Within r2SCAN+rVV10, the reaction Al-O + HBr → Al-Br + H-O of one molecule with one Al-O bond in Al$_3$O$_3$N with an amorphous structure (at one 1.93 Å Al–O bond chosen for a low-energy product, with the attacked Al bonded to 5 O and the leaving O bonded to 3 Al at 113° and 124° to the bond, in the product) (remark: a learned potential made the glass; other bonds change too; the molecule falls apart with no barrier) is found to have a distance from the attacked Al to the leaving O of 3.11 Å, a distance from the attacked Al to the molecule's Br of 2.47 Å, a distance from the molecule's Br to the transferred H of 2.29 Å and a distance from the leaving O to the transferred H of 0.97 Å.